DFT results

CoNiB in Ima2, (010) surface, 4.9 Å film
functional: MACE-MPA-0 (machine-learned potential)
surface energy per unit area: 2.94 J/m2

FeRu (001) in Fd-3m, no. 227, 7.3 Å slab
functional: r2SCAN+rVV10
remark: not the ground state; doubtful: it includes the strain energy of another functional's geometry
surface energy per unit area: 3.05 J/m2

Zn4S3Te (11-20) in P3m1, no. 156, 9.8 Å slab
functional: DFT (r2SCAN)
remark: doubtful: it includes the strain energy of another functional's geometry
surface energy per unit area: 0.31 J/m2

LiSr2ReO6 (100) in I4/m, no. 87, 11.0 Å slab
functional: DFT (PBEsol)
surface energy per unit area: 1.14 J/m2

TiMoC (100) in I-4m2, no. 119, 6.3 Å slab
functional: DFT (PBEsol)
surface energy per unit area: 2.39 J/m2

body-centered cubic wolfram (111), 4.6 Å slab
functional: DFT (PBEsol)
surface energy per unit area: 3.86 J/m2
measured: W (Im-3m): mean surface energy = 2.8 J/m² (crystal-vapor)

fluorite-type platinum dialuminide (110) in Fm-3m, no. 225, 12.6 Å slab
functional: DFT (LDA)
remark: doubtful: it includes the strain energy of another functional's geometry
surface energy per unit area: 1.53 J/m2

rutile hafnium dioxide (001), 4.8 Å slab
functional: vdW-DF-C09
remark: doubtful: it includes the strain energy of another functional's geometry
surface energy per unit area: 2.67 J/m2

BaAl4 (100) in I4/mmm, no. 139, 9.0 Å slab
functional: PBEsol+D3(BJ)
remark: doubtful: it includes the strain energy of another functional's geometry
surface energy per unit area: 1.21 J/m2

Sr2Cl2BrI in R3m, (11-20) surface, 7.2 Å film
functional: PET-MAD-S 1.6 (machine-learned potential)
surface energy per unit area: 0.34 J/m2

IrSbTe in Pca21, (100) surface, 9.6 Å film
functional: PET-OMat-S (machine-learned potential)
surface energy per unit area: 0.93 J/m2

Ni5Li4Ga (110) in P4/m, no. 83, 4.4 Å slab
functional: DFT (PBE)
surface energy per unit area: 1.15 J/m2

alpha-HAlO2 (010), 7.1 Å slab
functional: WC
remark: doubtful: it includes the strain energy of another functional's geometry
surface energy per unit area: 2.12 J/m2
measured: HAlO2 (boehmite, Cmcm): mean surface energy = 0.5 J/m²

VNbO4 in I41md, (110) surface, 7.0 Å film
functional: DFT (r2SCAN)
surface energy per unit area: 1.15 J/m2

TiAlAs (010) in Fdd2, no. 43, 11.1 Å slab
functional: DFT (PBE)
surface energy per unit area: 1.49 J/m2

γ-tellurium(IV) oxide (010), 10.2 Å slab
functional: MS2
remark: doubtful: it includes the strain energy of another functional's geometry
surface energy per unit area: 0.37 J/m2

Ru2GeSi (100) in P2_1, no. 4, 14.4 Å slab
functional: DFT (LDA)
remark: doubtful: it includes the strain energy of another functional's geometry
surface energy per unit area: 2.26 J/m2

GaAlO3 in R-3, (0001) surface, 17.9 Å film
functional: WC
remark: doubtful: it includes the strain energy of another functional's geometry
surface energy per unit area: 1.54 J/m2

HfLiGa in P-6m2, (11-20) surface, 11.0 Å film
functional: DFT (PBE)
surface energy per unit area: 1.37 J/m2

white tin (elemental tin), (110) surface, 10.3 Å slab
functional: LDA (VWN)
remark: doubtful: it includes the strain energy of another functional's geometry
surface energy per unit area: 0.72 J/m2
measured: Sn (I41/amd): mean surface energy = 0.685 J/m² (solid-vapour, at the melting point)

TiGeSi (010) in Fdd2, no. 43, 6.5 Å slab
functional: vdW-DF-cx
remark: doubtful: it includes the strain energy of another functional's geometry
surface energy per unit area: 2.10 J/m2

In2GaAs3 in P3m1, (11-20) surface, 8.4 Å film
functional: DFT (LDA)
remark: doubtful: it includes the strain energy of another functional's geometry
surface energy per unit area: 0.62 J/m2

demicheleite-(I) (BiSI) in Pnma, (010) surface, 4.2 Å film
functional: DFT (r2SCAN)
surface energy per unit area: 0.18 J/m2

KSbS2 (001) in C2/c, no. 15, 5.9 Å slab
functional: PBE+D3(BJ)
remark: doubtful: it includes the strain energy of another functional's geometry
surface energy per unit area: 0.28 J/m2